DFT results

With LAK with a full core hole on r²SCAN geometries, we obtain for an O atom (neighbours Ga at 1.82 Å (which has 4 O), Zn at 1.94 Å (4 O), Zn at 2.08 Å (5 O)) in non-crystalline In–Ga–Zn oxide with [In]:[Ga]:[Zn] = 1:1:4 (no defects, quench #1, broadening = 1 eV, energy calibrated to expt. ZnO peak) (remark: such values missed their lab check; a learned potential made the glass) an onset of the O K-edge absorption (where the cross-section reaches 0.25 Mb) of 531.91 eV, a centroid of the O K-edge absorption (over 528 to 548 eV) of 538.63 eV, a peak energy of the O K-edge absorption (1st of 2 peaks) of 535.3 eV and a peak energy of the O K-edge absorption (2nd of 2 peaks) of 542.8 eV.